{"compound": "Rh thermal ALD on Rh(111) with Rh(acac)(CO)2 as the precursor and CH3CH2OH as the co-reactant", "system": "doses: 10 Pa for 2 s then 100 Pa for 10 s, with 5 s purges, acac: acetylacetonate", "method": "a mean-field microkinetic model on rev-vdW-DF2 (worse than guessing on published processes)", "remark": "this model missed its lab check; the model has no sink for the precursor's carbon, so any that stays limits growth; saturation is unsure, as dense layers rebuild the surface; no growth of Rh, with solid C favoured; that may be false, as this functional puts deposition too far uphill; not yet steady", "net Rh growth per cycle at 100 °C [atoms/nm²]": 0.013}
{"compound": "RhSi thermal ALD with sequential RhCp(CO)2 and SiH3N(CH3)2 pulses on Si-terminated RhSi(011) (MnP-type cell with b < a < c)", "system": "doses: 10 Pa for 2 s then 100 Pa for 10 s, with 5 s purges", "method": "a mean-field microkinetic model on optB88-vdW//rev-vdW-DF2 (worse than guessing on published processes)", "remark": "this model missed its lab check; the model has no sink for the precursor's carbon, so any that stays limits growth; no growth of RhSi, with solid C favoured; that may be false, as this functional puts deposition too far uphill", "net Rh growth per cycle at 100 °C [atoms/nm²]": 0.00, "net Si growth per cycle at 100 °C [atoms/nm²]": 0.00, "net Rh growth per cycle at 200 °C [atoms/nm²]": 0.00, "net Si growth per cycle at 200 °C [atoms/nm²]": 0.00}